{"formula": "SnSiGe3", "sg": "C2/m", "xc": "r2SCAN", "average volume per atom [Å³ per atom]": 24.4}
{"formula": "HfTiSe2Te2", "sg": "Pm", "xc": "r2SCAN+D3(BJ)", "mean bond length between the Ti site and its 6 nearest neighbours [Å]": 2.682}
{"formula": "MnCoNi4", "sg": "Pmm2", "xc": "rVV10", "remark": "doubtful: it includes the strain energy of another functional's geometry", "formation energy from the elements [eV per atom]": 0.01}
{"formula": "Al2SiO", "sg": "I-42d", "xc": "PBEsol", "density of electronic states g(E) within roughly 0.2 eV on either side of the Fermi level [states/eV per atom]": 0.082}
{"formula": "Ti6Se5O", "sg": "P-62m", "xc": "PBEsol+DMFT", "largest long-lived d-shell local moment in the paramagnetic state [Bohr magnetons]": 0.072, "largest instantaneous d-electron local moment [Bohr magnetons]": 1.590, "mass enhancement m*/m": 1.293}
{"formula": "YAgZn2", "sg": "Fm-3m", "xc": "PET-OMat-S (machine-learned potential)", "remark": "without LO-TO splitting", "highest Γ-point phonon frequency [cm-1]": 188}
{"formula": "MgCd2Zn3Te6", "sg": "P3m1", "xc": "PET-OMat-S (machine-learned potential)", "lowest optical-branch frequency at the BZ center (negative for an imaginary mode) [cm-1]": 20.58}
{"formula": "La4Te2Se2H3F", "sg": "Cm", "xc": "optB86b-vdW", "remark": "doubtful: it includes the strain energy of another functional's geometry", "formation energy referenced to the P-6m2 phases of La2TeSeH2 and La2TeSeF2 [meV atom⁻¹]": 3.278}